Computed values

An atomically thin sheet of Sb2SeTe2 was studied in HSE06@PBE, where its computed band gap equals 1.2 eV.
An atomically thin sheet of GaTe (bilayer, 0° twist, Te atop Te) was studied in PBE0@PBE, where its computed band gap equals 2.3 eV.
Within HSE06@PBE, zinc-blende AlAs [F-43m, no. 216] is found to have a computed band gap of 2.1 eV. Experimentally, AlAs (F-43m) has a band gap of 2.16 eV (cubic, indirect).
Within GW (G₀W₀@PBE), α-SSn [Pnma, no. 62] is found to have a computed band gap of 1.0 eV. When SSn (Pnma) is measured, the band gap is 1.1 eV (herzenbergite, indirect).
LaScTaNbO8 [Cm] (2 + 2 superlattice) was studied in HSE06+D3(BJ)-ATM, where its computed band gap equals 4.4 eV.
Within HSEsol, an atomically thin sheet of BiSbSnTe4 (180°-twisted bilayer with Te directly above non-interfacial Te) is found to have a computed band gap of 0.7 eV.
A sheet of CoI2 was studied in HSE, where its computed band gap equals 0.0 eV.
Within LDA, Pt2S2SeTe [Pm] is found to have a computed band gap of 0.0 eV.
A15 SbTa3 was studied in LDA, where its computed band gap equals 0.0 eV. When SbTa3 (Pm-3n) is measured, the band gap is 0 eV (A15, a metal, no gap).
CRu3Zr [Pm-3m, no. 221] was studied in GGA-PBE, where its computed band gap equals 0.0 eV.
Br3Cl3K2Se [R3m, no. 160] (1/1 SL) was studied in HSE06@PBE, where its computed band gap equals 2.8 eV.
Cd2Hg2S3Se3Zn2 [Pm, no. 6] (1/1 SL) was studied in PBE0, where its computed band gap equals 1.9 eV.